First-principles data

## Pt diffusion along the coincidence interface of Cu(111) with N-terminated WC-type TaN(0001), matched at 4:3 surface cells, rotated by 30°, TaN strained by -0.6% and -0.6%
DFT-r2SCAN results
remark: this method missed its lab check; an idealized interface
relative energy of substitutional Pt, referenced to the most stable Pt state there: 0.00 eV
E(Pt_Cu + V_Cu pair) − E(most stable Pt state there): 0.39 eV